First-principles data

Compound & Space group & System & Method & Remark & Result \\
\hline
gas-phase reaction Ta(OEt)5 + NH3 → Ta(NH2)(OEt)4 + EtOH & - & - & transition-state theory on ωB97M-V//PBE0-D3(BJ) & not checked against measurements; the saddle lies below the separated products; the barrier from the reactants' complex may be much higher & log10 of the rate per molecule in s⁻¹ under 100 Pa of the co-reactant (200 °C) 0.2; log10 of the rate per molecule in s⁻¹ under 100 Pa of the co-reactant (300 °C) 0.5; log10 of the rate per molecule in s⁻¹ under 100 Pa of the co-reactant (400 °C) 0.8 \\
O vacancy holding two H in amorphous In-Ga-Zn oxide (In:Ga:Zn = 3:1:2) & - & - & DFT-HSE06 & a learned potential made the glass; not checked against measurements; in r2SCAN it would probably ionise first at some sites & standard deviation over sites of the lowest single-hop barrier (charge 0, H moves among the metals) 0.27 eV \\
the gas-phase dissociative electron attachment e⁻ + Co(MeCp) → Co⁻ + MeCp & - & - & PBE0-D3(BJ)//ωB97X-D3(BJ) & not checked against measurements & thermochemical threshold energy at 0 K 1.80 eV \\
the reaction CH2CHC* → CH2* + CHC* on Si-terminated PtSi(011) (axes b < a < c) & - & - & harmonic transition-state theory on rev-vdW-DF2 & this method missed its lab check on barriers & log10 of the forward rate constant in s⁻¹ (200 °C) -1.4; log10 of the forward rate constant in s⁻¹ (300 °C) 1.4; log10 of the forward rate constant in s⁻¹ (400 °C) 3.4; log10 of the backward rate constant in s⁻¹ (300 °C, per site at unit coverages) 5.9 \\
alpha-quartz SiO2 & P3221 & F on O's site next to Ge on Si's site, charge 0, spin 1/2, about C1 symmetry, nucleus: O with 1 Si at 1.62 Å and 1 Ge at 1.76 Å, 1.76 Å from the atom with the most spin, mean of 2 alike & DFT-HSE06 & - & principal ¹⁷O hyperfine value (smallest in size) -31.3 MHz; principal ¹⁷O hyperfine value (middle in size) -31.9 MHz; principal ¹⁷O hyperfine value (largest in size) -88.9 MHz; core-polarization part of the isotropic ¹⁷O hyperfine coupling 14.8 MHz \\
Ru(cyclo[C(C(CH3)2)CHCHC(CH3)CHCH])(chd) adsorbed on Ru(0001) & - & chd: 1,3-cyclohexadiene & rev-vdW-DF2 & a bond is so stretched that an adsorbate may be little more than its pieces; some starts fell apart, so it may be short-lived & shortest bond from adsorbate Ru to surface Ru 2.52 Å; shortest bond from adsorbate C to surface Ru 2.14 Å; longest C-C bond length within the adsorbate 1.53 Å; Ru-H bond length within the adsorbate 1.88 Å; C-H bond length within the adsorbate 1.16 Å; longest Ru-C bond length within the adsorbate 2.21 Å \\
SiMe3(NHSiMe3) adsorbed on Si0.5Ge0.5(100)-(2×1), with one H on each dimer atom & - & coverage 0.82 per nm², intact & ωB97M-V//r2SCAN+rVV10 & not checked against measurements; one random arrangement of the alloy & adsorption energy (negative if bound) -0.61 eV \\
Ir(111)-(2×2) with 0.25 ML of O in fcc sites & - & surface Ir atom (bonded to H and 9 Ir; 1.2 Å below the adsorbate-free surface's top heavy atom) beside reacted HCHO (split into CHO (on Ir and O) and H (on Ir)), coverage = 0.98/nm2 & RPBE ΔSCF on r2SCAN+rVV10 geometries & other products may be lower & core-level Ir 4f7/2 binding energy (from the Fermi level, calibrated to one measured line) 60.68 eV; core-level Ir 4f7/2 binding-energy shift (relative to the substrate's own line) -0.13 eV \\
aluminum arsenide & - & substitutional C on the Al site, charge state q = 0, spin S = 1/2, defect density 1×10²⁰ cm⁻³ & r2SCAN + T-matrix and Boltzmann transport & this method missed its lab check; leaves out scattering by the defect's spin or reorientation; the change in the bonds probably reaches beyond the atoms calculated & lattice thermal conductivity at 300 K (with only the defect's mass change) 91.2 W/(m K); lattice thermal conductivity at 300 K (with only the defect's force-constant change) 53.2 W/(m K) \\
bare W(110) & - & reaction WOCl4 → WOCl3* + Cl* at a full inhibitor layer of butanethiol (bound by BuSH → C4H9* + S* + ½ H2; 2.7 per nm²), 1.48 nm² cell & optB88-vdW//r2SCAN+rVV10 & not checked against measurements; an unconfirmed saddle; the inhibitors move aside, over an unknown barrier; the top may be a constrained point on the way into the layer & transition-state energy (relative to the separated reactants) -1.01 eV \\
one Rh atom on free-standing monolayer 1H-MoS2 with one S vacancy in the upper face, at 2% biaxial tension & - & - & r2SCAN+rVV10 & this method missed its lab check & binding energy (at its deepest site, against the free atom, positive if bound) 4.90 eV; energy relative to the free atom (at the transition state for passing through) -1.32 eV; energy relative to bulk Rh (at its deepest site) 0.89 eV; energy relative to bulk Rh (at the transition state for passing through) 4.46 eV; energy relative to an adatom on the pristine sheet (at its deepest site) -1.81 eV; energy relative to an adatom on the pristine sheet (at the transition state for passing through) 1.77 eV \\
Br-covered Si(001)-2×1 & - & reaction H(g) + Br* → HBr(g) (abstraction by a radical) at a surface Si atom, surface supercell of 2.36 nm² & r2SCAN+rVV10 & not checked against measurements & adsorption energy before reaction (negative if bound) -0.09 eV; reaction energy (from the separated reactants to the separated products) -0.36 eV; reaction energy (from the separated reactants to the adsorbed products, before desorption) -0.62 eV; desorption energy of the gaseous product 0.27 eV \\